Calculated properties

| Crystal | Symmetry | Theory | Result |
|---|---|---|---|
| monoclinic Li$_{2}$Ni(CO$_{3}$)$_{2}$·4H$_{2}$O | P2$_{1}$/c | r2SCAN+U+rVV10 | nearest-neighbour H–O distance 0.99 Å; nearest-neighbour C–O distance 1.28 Å; nearest-neighbour Li–O distance 1.92 Å; nearest-neighbour Ni–O distance 2.05 Å |
| orthorhombic CrH$_{2}$C$_{4}$PO$_{4}$ | Cmce | r2SCAN+rVV10 | nearest-neighbour C–O distance 1.15 Å; nearest-neighbour H–P distance 1.41 Å; nearest-neighbour Cr–C distance 1.86 Å |